Compound; Symmetry; Case; Functional; Remark; Vacuum work function [eV]
NiAgCu2Al6; P3m1; (11-20) surface, 4.1 Å film; DFT-LDA; -; 4.45
MgSnP; -; (10-11) film, about 8 Å thick (on the ordered crystal's own axes), with Ge for the outermost Sn; DFT-LDA; -; 4.36
W2MoSiC4; P3m1; (11-20) surface, 6.2 Å film; mTASK; doubtful: the cells may differ in a second way, such as a distortion that only some of them made, so their differences needn't come from the stated change; 3.84
V2Pd5; C2/c; (001) slab, 10.4 Å thick layer; DFT (PBEsol); -; 4.45
Zr2AuAg; P4/mmm; (110) slab, 6.5 Å thick layer; HSE06 hybrid DFT; -; 3.74
Ca3PdNi; P21/m; (010) slab, 8.3 Å thick layer; optB88-vdW; -; 2.09
La4YGa5; P4/mmm; (110) slab, 10.3 Å thick layer; TASK; -; 2.26
La4RhIn; C2/c; (001) slab, 5.6 Å thick layer; HSE06 hybrid DFT; -; 2.59
WRu3; I4/mmm; (100) slab, 5.7 Å thick layer; TM; -; 4.79
Cr3Fe; R-3m; (0001) slab, 6.4 Å thick layer; r2SCAN meta-GGA; doubtful; 3.61
CuPtSb; F-43m; (110) surface, 12.9 Å film; AM05; -; 4.63
FeAlGe; P4/nmm; (001) slab, 16.4 Å thick layer; mTASK; -; 3.43
Y2AuAg3; P4mm; (110) slab, 7.8 Å thick layer; r2SCAN+SOC; -; 3.60
Hf2ZrTiSe8; -; Cl_{Se} (site 2 of 4) in a sheet, 1 out of 16; DFT (PBEsol); -; 5.09
Pt4Ag; C2/m; (001) slab, 12.0 Å thick layer; TM; -; 5.69
Nb2Si; I4/mcm; (100) slab, 6.1 Å thick layer; MVS; -; 3.49
Ta2Ru; I4/mmm; (001) slab, 9.7 Å thick layer; vdW-DF2; -; 4.52
ScNiAl; P-62m; (10-10) surface, 5.9 Å film; DFT (PBEsol); -; 3.34
TiIrCoGe; I-4m2; (100) slab, 9.6 Å thick layer; r2SCAN meta-GGA; -; 4.18
Ta5W2; R-3m; (0001) slab, 19.5 Å thick layer; DFT (PBEsol); -; 3.78
Ca2HgSn; Fm-3m; (110) slab, 13.3 Å thick layer; HSE06 hybrid DFT; -; 3.36
Y3GeTe2; Immm; (100) surface, 6.3 Å film; r2SCAN meta-GGA; -; 3.33
CuAuSn; F-43m; (110) slab, 6.4 Å thick layer; r2SCAN+SOC; -; 4.53
TiIrGe; P-6m2; (11-20) slab, 6.4 Å thick layer; HSE06 hybrid DFT; -; 4.43
YPd3Au4; Immm; (100) slab, 7.9 Å thick layer; r2SCAN meta-GGA; -; 4.46
Sc5Si3; I4/mcm; (101) surface, 7.1 Å film; r2SCAN+rVV10; -; 3.54
Ca2GaSi; Amm2; (010) slab, 8.8 Å thick layer; vdW-DF3-opt1; -; 3.35
HfPtZn; Cmcm; (100) slab, 4.3 Å thick layer; SG4; -; 4.39
CaPd2GaGe; P4/nmm; (100) slab, 4.2 Å thick layer; r2SCAN meta-GGA; -; 3.73
Ni3Ag3Sn2; R-3m; (11-20) slab, 10.9 Å thick layer; HSE06 hybrid DFT; -; 4.52
MgTaGe; -; film with its surfaces parallel to the (001) planes, roughly 14 angstroms thick, using the ordered phase's crystallographic axes, outermost magnesium atoms replaced by cadmium; PBEsol+SOC; -; 4.47
TaWMoSi6; I4mm; (110) slab, 6.8 Å thick layer; r2SCAN+SOC; -; 4.19